| formula | case | method | remark | minimum energy thermochemically required for the reaction at 0 K [eV] |
|---|---|---|---|---|
| the gas-phase dissociative electron attachment e⁻ + ZrCl3(OSiH3) → ZrCl3⁻ + SiH3O | - | CCSD(T)//ωB97X-D3(BJ) | not checked against measurements; a ground state's spin is unsure | 4.37 |
| gas-phase dissociative ionization e⁻ + MoO2Cl(NMe2) → MoO2(NMe2) + Cl⁺ + 2 e⁻ | - | PBE0-D3(BJ)//ωB97X-D3(BJ) | not checked against measurements | 17.31 |
| the gas-phase dissociative electron attachment e⁻ + Si(O)MeCl → Si(O)Me + Cl⁻ | - | ωB97M-V//ωB97X-D3(BJ) | not checked against measurements | 1.02 |
| gas-phase dissociative ionization e⁻ + TiCp(OMe)2 → TiCp(OMe)⁺ + OCH3 + 2 e⁻ | - | r2SCAN-D4//ωB97X-D3(BJ) | not checked against measurements | 10.34 |
| dissociative attachment process e + CrOCl → Cl⁻ + CrO in the gas phase | - | B2GP-PLYP-D3(BJ)//ωB97X-D3(BJ) | not checked against measurements; spin-contaminated | 0.93 |
| gas-phase dissociative ionization e⁻ + PH2(NMe2) → PH2⁺ + NMe2 + 2 e⁻ | - | CCSD(T)//ωB97X-D3(BJ) | not checked against measurements | 12.59 |
| gas-phase dissociative ionization e⁻ + n-C3F7I → CF2ICF2⁺ + CF3 + 2 e⁻ | parent molecule: heptafluoro-1-iodopropane | PBE0-D3(BJ)//ωB97X-D3(BJ) | - | 12.02 |
| gas-phase dissociative ionization e⁻ + Rh(iPr-amd)(CO)2 → Rh(iPr-amd)(CO)⁺ + CO + 2 e⁻ | iPr-amd: N,N'-diisopropylacetamidinato | r2SCAN-D4//ωB97X-D3(BJ) | not checked against measurements | 9.09 |
| gas-phase dissociative ionization e⁻ + SeH(OEt) → Se(OEt)⁺ + H + 2 e⁻ | - | ωB97M-V//ωB97X-D3(BJ) | not checked against measurements | 11.48 |
| gas-phase dissociative ionization e⁻ + InMe(dmp) → InMe + dmp⁺ (rearranged) + 2 e⁻ | dmp: 3-dimethylaminopropyl | PBE0-D3(BJ)//ωB97X-D3(BJ) | not checked against measurements | 6.53 |
| the gas-phase dissociative electron attachment e⁻ + AgCl(CNMe) → AgCl⁻ + CNMe | CNMe: methyl isocyanide | r2SCAN-D4//ωB97X-D3(BJ) | not checked against measurements | 0.21 |
| dissociative ionization of gaseous Te(CF3)Cl into Te(CF3) + Cl⁺ + 2 e⁻ by electron impact | - | r2SCAN-D4//ωB97X-D3(BJ) | not checked against measurements | 15.61 |